Simulation summary

Within DD-RSH-CAM, B on Hf's site in HfSiO4 [I41/amd] (remark: this method missed its lab check on levels) is found to have a zero-phonon line for electron capture in charge state 0 of 6.25 eV, a Franck–Condon relaxation energy on electron trapping by the 0 charge state of 1.64 eV, an average phonon energy ⟨ħω⟩ for electron trapping at a defect of charge 0 of 85 meV, a lower bound on the Huang–Rhys factor S for electron capture in charge state 0 of 19.3, a classical activation energy for non-radiative electron capture by a centre of charge 0 of 3.25 eV and a photoluminescence peak energy for radiative recombination of a conduction-band electron with the defect in charge state 0 of 4.61 eV.
Within transition-state theory on rev-vdW-DF2//r2SCAN+rVV10, bis(tert-butylimido)bis(dimethylamido)molybdenum adsorbed on methylated a-SiO2 (SiOCH model) with 2.8 Si-CH3 and 1.4 OH per nm² (in-plane cell area 1.45 nm²) (remark: not checked against measurements; one patch of a glass that a learned potential made; the slab may have a lower form) is found to have a molecular desorption activation energy from the local Arrhenius slope at 250 °C of 0.87 eV, a log10 of the molecular desorption rate constant in s⁻¹ at 150 °C of 9.8 and a log10 of the molecular desorption rate constant in s⁻¹ at 250 °C of 11.8.
Within r2SCAN-D4//ωB97X-D3(BJ), the EI fragmentation SnCl3(OH) + e⁻ → [OH]⁺ + SnCl3 + 2e⁻ (gas phase) (remark: not checked against measurements) is found to have a 0 K thermochemical threshold energy of 16.43 eV.
the gas-phase electron-impact dissociative ionization FeF(CO)2 + e⁻ → F⁺ + Fe(CO)2 + 2e⁻ was studied in CCSD(T)//ωB97X-D3(BJ) (remark: not checked against measurements; a ground state's spin is unsure; spin-contaminated), where its 0 K thermochemical threshold energy equals 22.22 eV.
HfO2:La,Y (P21/c monoclinic), La on 6.25% and Y on 6.25% of cation sites, compensating vacancies on 3.12% of O sites (zero external stress, random alloy modelled by one Hf28La2Y2O62 SQS) was studied in r2SCAN+rVV10, where its ECN(La) equals 6.4, its mean bond length at La sites equals 2.395 angstrom, its ECN(Hf) equals 6.5, its mean bond length at Hf sites equals 2.122 angstrom, its ECN(Y) equals 6.4 and its mean bond length at Y sites equals 2.265 angstrom.
The C(O)–C(O) complex in m-hafnia (ground-state structure at each charge state q) was studied in r²SCAN (remark: not checked against measurements), where its ε(+2/+1) − E_v equals 2.75 eV, its ∂(ε(+2/+1) − E_VBM)/∂P equals -5 meV/GPa and its pressure coefficient of the (+2/+1) transition level relative to the conduction band, as depth below the CBM equals 10 meV/GPa.
Within PBE0-D3(BJ), the gas-phase reaction chd → cyclo[CH2CHCHCHCHCH] + H (chd: 1,3-cyclohexadiene) is found to have a molar reaction enthalpy at 298 K of 293.6 kJ/mol and a ΔS at 298 K and 1 bar of 113 J/(mol K).
interstitial H in amorphous In-Ga-Zn oxide (In:Ga:Zn = 2:1:3) (162-atom sample no. 6) was studied in HSE06 (relaxed in HSE06) + transition-state theory with r2SCAN prefactors (remark: a learned potential made the glass; the activation energy is too high, to judge by measurements), where its lg(D / cm² s⁻¹) at 100 °C for q = +1 equals -20.2, its lg(D / cm² s⁻¹) at 200 °C for q = +1 equals -16.1, its lg(D / cm² s⁻¹) at 300 °C for q = +1 equals -13.5 and its lg(D / cm² s⁻¹) at 400 °C for q = +1 equals -11.6.
Within transition-state theory on optB88-vdW//r2SCAN+rVV10, the reaction Ru(PhEt)(Et-chd) → Ru(PhEt)* + Et-chd (Ru(PhEt)(Et-chd) = (1-ethyl-1,4-cyclohexadiene)(ethylbenzene)ruthenium) on Si(100)-(2×1):H with one H per dimer atom (1.18 nm² supercell, gas pressure 10 Pa) (remark: r2SCAN+rVV10 missed its lab check on sticking probabilities; a lower path may exist; from a constrained structure, not a true saddle; with estimated vibrations) is found to have an activation energy of the reaction from the adsorbed state, from the local Arrhenius slope at 250 °C of 0.36 eV, a log10[k(250 °C)/s⁻¹] for the adsorbed precursor state reacting of 7.0 and a log10 γ (γ = reaction probability per collision) at 250 °C of -4.0.
A C atom (in C2H6N; bonded to 3 H and N; one of 4 alike) of the adsorbed product of the step Ti(NMe2)3* → Ti(NMe2)2* + NMe2* (earlier: Ti(NMe2)4 dissociates at its bond to NMe2) on bare (0001)-oriented ruthenium surface (θ = 0.99 nm⁻²) was studied in RPBE ΔSCF on r2SCAN+rVV10 geometries (remark: its lab check passed, but had no case like this; the product may have lower forms), where its carbon 1s electron binding energy below the Fermi level after calibration against a single experimental peak equals 285.34 eV.
Within ωB97X-D3(BJ), gaseous Re(O)H⁻ (quartet, anion of: hydridooxorhenium) is found to have a Hirshfeld charge of the rhenium atom of -0.35 e, a Hirshfeld charge of the oxygen atom of -0.47 e, a Hirshfeld charge of the hydrogen atom of -0.18 e, an unpaired spin population on rhenium from Hirshfeld analysis of 2.81, an unpaired spin population on oxygen from Hirshfeld analysis of 0.15 and an unpaired spin population on hydrogen from Hirshfeld analysis of 0.04.
Within HSE, a Ga vacancy near the interface of Al2O3 on GaN(0001) (4.2 Å into the GaN from interface 2, the N face, (000-1), of GaN against Al2O3, at a site bonded to 4 N) (remark: one site in one model) is found to have a spin-only total magnetic moment of the supercell, charge state -1 of 2 μB, a smallest N-N interatomic distance across the vacant site (charge state -1) of 3.43 angstrom and a Hirshfeld spin moment of the N atom carrying the most spin, charge state -1 of 0.75 μB.
Within r2SCAN+rVV10, Pca2_1 ZrO2:Y with 6.25% Y on the cation sublattice and 1.56% compensating plus 3.12% uncompensated V_O on the O sublattice (no applied stress, random alloy modelled by one Zr30Y2O61 SQS, single-domain, axis convention: 1 the longest axis, 3 parallel to P on the fluorite-referenced branch) (remark: not checked against measurements) is found to have an elastic stiffness C44 of 80 GPa, an elastic stiffness C55 of 78 GPa and an elastic stiffness C66 of 107 GPa.
Within r2SCAN+rVV10, Zn and Ti co-doped wurtzite GaN (12.5% and 12.5% of cation sites, respectively) (zero external stress, random alloy modelled by one Ga36Zn6Ti6N48 SQS) is found to have a density ρ of 5.806 g/cc, an effective polar phonon frequency normal to the c axis of 535 cm-1 and an effective frequency of polar phonons polarized along c of 493 cm-1.
rock-salt zirconium nitride (r2SCAN-optimized geometry) was studied in r2SCAN with spin–orbit coupling + Boltzmann transport with a constant mean free path (remark: the same calculation in r2SCAN missed its lab check), where its ordinary Hall coefficient for ω_cτ ≪ 1 at 295 K (R_H < 0 for electrons) equals -1.22 ×10⁻¹⁰ m³/C.
Within r2SCAN+rVV10//rev-vdW-DF2, the reaction CH3N* → CH2N* + H* on Si-terminated CoSi2(111) (remark: the same calculation in rev-vdW-DF2 missed its lab check) is found to have an energy barrier for the surface reaction from the adsorbed initial state of 0.65 eV.
Within r2SCAN+rVV10, a T-phase (P42/nmc) ZrO2 (101) film with 5 layers of metal ions and vacuum on both sides (planes indexed using lattice constants 3.6, 3.6, 5.2 Å, after adsorption of 4 H2O on each face of the 45 Å² cell) (remark: not checked against measurements) is found to have an effective coordination number in cation layer 1 from the surface, averaged over both faces of 6.1, an effective coordination number in cation layer 2 from the surface, averaged over both faces of 6.5 and an effective coordination number in cation layer 3 from the surface, averaged over both faces of 6.5.
Within HSE06 on r2SCAN geometries, an In atom (neighbours O at 2.10, 2.12, 2.16, 2.23, 2.24 and 2.41 Å; nearest metal Zn at 2.95 Å; 4.71 Å from the defect) at an O vacancy (charge +1; the missing O was bonded to 1 Ga and 3 Zn; nearest metals Ga at 1.8 Å, Zn at 2.1 Å, Zn at 2.9 Å, Zn at 3.1 Å and Ga at 3.3 Å) in a-InGaZnO4 (cooling rate 3 K/ps) (remark: not checked against measurements; a learned potential made the glass; it may ionize in a larger cell; this method's Ga and In couplings were 30 to 70% too small in two measured radicals; the isotropic part lacks core polarization; this form is never the stable one in HSE06) is found to have an isotropic part of the ¹¹⁵In hyperfine tensor of 50.3 MHz, a ¹¹⁵In hyperfine interaction along the principal axis of weakest coupling of 49.3 MHz, a middle eigenvalue of the In-115 hyperfine matrix (ordered by magnitude) of 49.6 MHz and a ¹¹⁵In hyperfine coupling tensor principal component (largest in magnitude) of 52.2 MHz.
NH3 adsorbed on fluorinated anatase TiO2(001), with 4.7 terminal F per nm² (coverage 0.78 per nm², intact) was studied in r2SCAN+rVV10 (remark: the real surface's reconstruction is left out), where its adsorbate charge state from Bader charge analysis (net charge, electron gain negative) equals 0.15 e and its adsorption-induced vacuum level shift equals -0.87 eV.
Within r²SCAN, a Ga atom (bonded to 5 O; to 6 O without the defect; 2.27 Å from the defect) at an O vacancy (charge +2; the missing O was bonded to 1 In and 2 Ga; nearest metals Ga at 2.1 Å, Ga at 2.3 Å, Ga at 2.5 Å, In at 2.9 Å and Ga at 2.9 Å) in amorphous indium gallium zinc oxide with an atomic ratio of In:Ga:Zn = 1:4:1 (remark: not checked against measurements; a learned potential made the glass; without the cell's charged background, about 0.2 eV higher per unit of positive charge; with the core hole its sign may differ) is found to have an initial-state Ga 1s core-level shift (CLS) from the mean Ga binding energy in the defect-free film of -0.02 eV and an initial-state contribution to the Ga 1s binding energy shift, referenced to the same atom with no defect present of 0.48 eV.
The ligand transfer F* + AlCl2(CH3) → Cl* + AlFCl(CH3), which hands Cl to a top Ga atom (originally bonded to 3 F and 2 O) on β-Ga2O3(010) slab with a fluorinated surface holding 11.6 F per nm² (1.37 nm² slab cell) was studied in rev-vdW-DF2//r2SCAN+rVV10 (remark: r2SCAN+rVV10 missed its lab check on barriers; a higher saddle may lie on the way; a lower path may exist; the surface is metastable, as it has a lower form), where its intrinsic activation energy (relative to the adsorbed reactant) equals 0.78 eV, its TS energy relative to separated reactants equals -1.46 eV, its transition-state energy relative to the adsorbed products equals 0.70 eV and its effective barrier including desorption, defined as the largest rise from any state to a later state equals 1.59 eV.
Within r2SCAN + T-matrix and Boltzmann transport, the point defect Mg(Ga) in GaAs (gallium arsenide) (charge state -1, free-carrier scattering neglected) (remark: this method missed its lab check on dopants that give free carriers; the defect's scattering is probably a little low) is found to have a lattice thermal conductivity κ_L (300 K, 1e17 defects/cm³) of 42.6 W/mK, a lattice thermal conductivity (LTC) with 1 × 10^18 defects/cm^3 at T = 300 K of 42.4 W/mK, a phonon contribution to the thermal conductivity at 300 K with 1 × 10¹⁹ defects per cm³ of 40.8 W/mK, a lattice thermal conductivity at 300 K for a defect concentration of 1 × 10²⁰ cm⁻³ of 31.5 W/mK and a lattice thermal conductivity κ_L (300 K, 1e21 defects/cm³) of 14.8 W/mK.
Within ωB97M-V with measured sublimation enthalpies and rev-vdW-DF2's formation energy of the solid, the reaction 3 Mo(C6H6)2(g) + SiH3N(CH3)2(g) → Mo3Si(s) + 6 C6H6(g) + CH3NCH2(g) + 2 H2(g) (remark: this method missed its lab check) is found to have an enthalpy change of the reaction at 298 K of -6.46 eV.
oxygen vacancy in amorphous Ga–Zn–O (Ga:Zn = 5:1) (E_F at CBM, ½O2 as reference state, 174-atom structure no. 1) was studied in HSE06 (relaxed in HSE06) (remark: a learned potential made the glass; not checked against measurements; corrected for the glass's own relaxation; a lower path may be missing), where its E_f + E_m (lowest formation energy, long-range migration barrier), q = +2 equals 5.25 eV.